Simulation summary

[HSE06] pyrite-type SiO2 (Pa-3), at 3 GPa: lowest zone-center optical phonon frequency (negative if imaginary) = 346.3 cm⁻¹